Computed values

reaction H2* → 2 H* on Ru(10-15) precovered with 1.8 chd per nm², 1.69 nm² cell, chd: 1,3-cyclohexadiene
functional: harmonic transition-state theory on RPBE//rev-vdW-DF2
log10 of the backward rate constant in s⁻¹ (300 °C, per site at unit coverages): 7.7
log10 of the reaction probability per collision from the gas (300 °C, if the layer doesn't block it): 0.0

Mo(PF3)6(a) → Mo(PF3)5(a) + PF3(a) on iodine-precovered molybdenum (110) at 3.4 I nm⁻², 1.75 nm² of surface per periodic cell
functional: harmonic transition-state theory on optB88-vdW//rev-vdW-DF2
remark: the same calculation in rev-vdW-DF2 missed its lab check on clean surfaces' barriers; an adsorbed state may be short-lived; the barrier may be too high, as the path starts above the reactants' lowest state; only an estimate, as no saddle converged
log10 of the backward rate constant in s⁻¹ (300 °C, per site at unit coverages): -14.8

reaction Ti(CH3)2Cp2* + H* → Ti(CH3)Cp2* + CH4* on Si/Ti-terminated Ti5Si3(0001)
functional: harmonic transition-state theory on r2SCAN+rVV10//rev-vdW-DF2
remark: the same calculation in rev-vdW-DF2 missed its lab check on barriers; run without spin, with rev-vdW-DF2's change with spin added; the program warned about an electronic state; an adsorbate's ring lies on the surface, and has nearly left its metal
log10 of the backward rate constant in s⁻¹ (300 °C, per site at unit coverages): -20.0

the reaction Mo(NH2)(HI)I3* → Mo(NH2)I3* + HI* on Mo/N-terminated β-Mo2N(001)
functional: harmonic transition-state theory on optB88-vdW//rev-vdW-DF2
remark: the same calculation in rev-vdW-DF2 missed its lab check on barriers; the program warned about an electronic state; close to its periodic image, so may depend on the cell's size; only an estimate, as no saddle converged
log10 of the backward rate constant in s⁻¹ (300 °C, per site at unit coverages): 6.6

the reaction Si3H8* → SiH3SiHSiH3* + H* on Ni/Si-terminated NiSi(111) precovered with 1.3 iPr-amd per nm², 1.54 nm² cell, iPr-amd: N,N'-diisopropylacetamidinate
functional: harmonic transition-state theory on optB88-vdW//rev-vdW-DF2
remark: the same calculation in rev-vdW-DF2 missed its lab check on clean surfaces' barriers; an adsorbed state may be short-lived; a lower path, on which other bonds change too, may exist
log10 of the backward rate constant in s⁻¹ (300 °C, per site at unit coverages): -1.0

Pt(CH3)2(CO)2* → Pt(CH2)(CH3)(CO)2* + H* on Pt(111)
functional: harmonic transition-state theory on optB88-vdW//rev-vdW-DF2
remark: the same calculation in rev-vdW-DF2 missed its lab check on barriers; a bond is so stretched that an adsorbate may be little more than its pieces; a ligand is bound by another atom than usual
log10 of the backward rate constant in s⁻¹ (300 °C, per site at unit coverages): 3.2

SiH3CH3* → CH3* + SiH3* on Si-terminated TaSi2(10-12) with 3.9 N(CH3)2 nm⁻² preadsorbed, 1.53 nm² of surface per periodic cell
functional: harmonic transition-state theory on r2SCAN+rVV10//rev-vdW-DF2
remark: the same calculation in rev-vdW-DF2 missed its lab check on clean surfaces' barriers; the surface itself rearranges; the layer rearranges into a higher form than its reference, and a lower one may exist; only an estimate, as no saddle converged
log10 of the backward rate constant in s⁻¹ (300 °C, per site at unit coverages): -7.9

the reaction Rh(EtCp)(cod)* + O* → Rh(cyclo[C(CHCH3)CHCHCHCH])(cod)* + OH* on Rh(100), cod: 1,5-cyclooctadiene
functional: harmonic transition-state theory on r2SCAN+rVV10//rev-vdW-DF2
remark: the same calculation in rev-vdW-DF2 missed its lab check on barriers; an adsorbate's ring lies on the surface, and has nearly left its metal
log10 of the backward rate constant in s⁻¹ (300 °C, per site at unit coverages): -13.8

conversion of SiH3N(C(CH3)(NCH(CH3)2))(CH(CH3)2) adsorbed on Co(0001) into surface-bound SiH2N(C(CH3)(NCH(CH3)2))(CH(CH3)2) and one hydrogen adatom
functional: harmonic transition-state theory on RPBE//rev-vdW-DF2
remark: the path may rise further; it probably has a faster way to split; only an estimate, as no saddle converged; further bonds break past the saddle
log10 of the backward rate constant in s⁻¹ (300 °C, per site at unit coverages): -0.9
log10 of the reaction probability per collision from the gas (300 °C): -17.4

CH2N* → HCN* + H* on Ru/Si-terminated RuSi(110) (CsCl-type) with 14.4 Si per nm² already adsorbed, 0.97 nm² of surface per periodic cell
functional: harmonic transition-state theory on rev-vdW-DF2
remark: this method missed its lab check on clean surfaces' barriers; the surface itself rearranges
log10 of the backward rate constant in s⁻¹ (300 °C, per site at unit coverages): 3.7

the reaction AlH(CH3)2* → AlH(CH3)* + CH3* on Al-terminated Al3Ta(110) precovered with 3.6 N(CH3)2 per nm², 1.4 nm² cell
functional: harmonic transition-state theory on rev-vdW-DF2
remark: this method missed its lab check on clean surfaces' barriers; an adsorbed state may be short-lived; the layer rearranges into a higher form than its reference, and a lower one may exist; only an estimate, as no saddle converged
log10 of the backward rate constant in s⁻¹ (300 °C, per site at unit coverages): 5.9

the reaction Si3H8* → SiH3SiH2* + SiH3* on Si-terminated NbSi2(10-12) precovered with 3.9 N(CH3)2 per nm², 1.53 nm² cell
functional: harmonic transition-state theory on RPBE//rev-vdW-DF2
remark: the surface itself rearranges; the layer rearranges into a higher form than its reference, and a lower one may exist; an adsorbed state may be short-lived; only an estimate, as no saddle converged
log10 of the backward rate constant in s⁻¹ (300 °C, per site at unit coverages): -1.3

the reaction MoF4* → MoF3* + F* on Si-terminated Mo3Si(110) precovered with 17.7 Si per nm², 1.35 nm² cell
functional: harmonic transition-state theory on optB88-vdW//rev-vdW-DF2
remark: the same calculation in rev-vdW-DF2 missed its lab check on clean surfaces' barriers; an adsorbed state may be short-lived; the surface itself rearranges; the search may have missed a lower arrangement of the layer; no saddle, as the path falls straight to the products
log10 of the backward rate constant in s⁻¹ (300 °C, per site at unit coverages): 2.0

SiH3Cl* → SiH2Cl* + H* on Si-terminated PtSi(011) (b < a < c) with 15.8 Si nm⁻² preadsorbed, 1.58 nm² of surface per periodic cell
functional: harmonic transition-state theory on optB88-vdW//rev-vdW-DF2
remark: the same calculation in rev-vdW-DF2 missed its lab check on clean surfaces' barriers; the surface itself rearranges; the layer rearranges into a lower form than its reference; an adsorbed state may be short-lived; the search may have missed a lower arrangement of the layer
log10 of the backward rate constant in s⁻¹ (300 °C, per site at unit coverages): -5.0

the reaction CHC(O)CCHO* + O* → CC(O)CCHO* + OH* on Ir(100)
functional: harmonic transition-state theory on rev-vdW-DF2
remark: this method missed its lab check on barriers
log10 of the backward rate constant in s⁻¹ (300 °C, per site at unit coverages): 10.1

PH3* → PH2* + H* on the Si-terminated (10-11) surface of hexagonal MoSi2
functional: harmonic transition-state theory on RPBE//rev-vdW-DF2
remark: the surface itself rearranges
log10 of the backward rate constant in s⁻¹ (300 °C, per site at unit coverages): 2.1

Si3H8* → SiH3SiH2SiH2* + H*, Co/Si-terminated CoSi(100), 1.3 iPr-amd nm⁻² precoverage, 1.56 nm² cell, iPr-amd: N,N'-diisopropylacetamidinate
functional: harmonic transition-state theory on RPBE//rev-vdW-DF2
remark: no saddle, as the path falls straight to the products
log10 of the backward rate constant in s⁻¹ (300 °C, per site at unit coverages): 11.5
log10 of the reaction probability per collision from the gas (300 °C, if the layer doesn't block it): 0.0

Me-amd loss from adsorbed Al(Me-amd)(C2H5)2 on Al-terminated NiAl(100), giving adsorbed Al(C2H5)2 and adsorbed Me-amd, Me-amd: N,N'-dimethylacetamidinate
functional: harmonic transition-state theory on r2SCAN+rVV10//rev-vdW-DF2
remark: the same calculation in rev-vdW-DF2 missed its lab check on barriers
log10 of the backward rate constant in s⁻¹ (300 °C, per site at unit coverages): 6.2
log10 of the reaction probability per collision from the gas (300 °C): 0.0

SiHI2* → SiHI* + I* on Si-terminated HfSi(210) (b < c < a)
functional: harmonic transition-state theory on rev-vdW-DF2
remark: this method missed its lab check on barriers
log10 of the backward rate constant in s⁻¹ (300 °C, per site at unit coverages): 9.4

the reaction SiCl3N(C(CH3)(NCH3))(CH3)* → Me-amd* + SiCl3* on Co/Si-terminated CoSi2(110), Me-amd: N,N'-dimethylacetamidinate
functional: harmonic transition-state theory on RPBE//rev-vdW-DF2
remark: the saddle is mainly another motion than the bond's breaking
log10 of the backward rate constant in s⁻¹ (300 °C, per site at unit coverages): -12.6
log10 of the reaction probability per collision from the gas (300 °C): -26.6

transfer of one hydrogen atom from CH2* to the surface, leaving CH*, on RhAl(110) (Al/Rh-terminated, 5.9 preadsorbed Al(CH3)/nm²), 1.01 nm² of surface per periodic cell
functional: harmonic transition-state theory on r2SCAN+rVV10//rev-vdW-DF2
remark: the same calculation in rev-vdW-DF2 missed its lab check on clean surfaces' barriers; an adsorbed state may be short-lived; the surface itself rearranges; only an estimate, as no saddle converged
log10 of the backward rate constant in s⁻¹ (300 °C, per site at unit coverages): 3.4

reaction Cu(hfac)(cod)* → Cu(cod)* + hfac* on Al/Cu-terminated θ-CuAl2(101), cod: 1,5-cyclooctadiene, hfac: hexafluoroacetylacetonate
functional: harmonic transition-state theory on r2SCAN+rVV10//rev-vdW-DF2
remark: the same calculation in rev-vdW-DF2 missed its lab check on barriers; the surface itself rearranges; it probably has a faster way to split
log10 of the backward rate constant in s⁻¹ (300 °C, per site at unit coverages): 4.7

I2(a) → 2 I(a) over W(110)
functional: harmonic transition-state theory on r2SCAN+rVV10//rev-vdW-DF2
remark: the same calculation in rev-vdW-DF2 missed its lab check on barriers; no saddle, as the path falls straight to the products; a reactant or product has no intact minimum
log10 of the backward rate constant in s⁻¹ (300 °C, per site at unit coverages): -13.9

the reaction Al(acac)(CH3)2* → Al(acac)(CH3)* + CH3* on Ni(111), acac: acetylacetonate
functional: harmonic transition-state theory on optB88-vdW//rev-vdW-DF2
remark: the same calculation in rev-vdW-DF2 missed its lab check on barriers; DFT didn't follow the whole path
log10 of the backward rate constant in s⁻¹ (300 °C, per site at unit coverages): 5.1
log10 of the reaction probability per collision from the gas (300 °C): 0.0